Calculated properties

With DFT (r2SCAN), we obtain for interstitial H near the interface of amorphous SiO$_{2}$ on amorphous InGaZnO$_{4}$ (model 2) (amorphous InGaZnO$_{4}$ layer, 0.2 Å away from interface 1, bonded to 1 oxygen when the charge is +1, and to 1 indium and 1 zinc when it is -1) (remark: one site in one model; one charge is only metastable; the glass itself may hold the carrier; includes a wider rearrangement of the stack; the same calculation in HSE06 missed its lab check) an E(+1/-1) − E$_{V}$, with E$_{V}$ of amorphous InGaZnO$_{4}$ of 2.37 eV.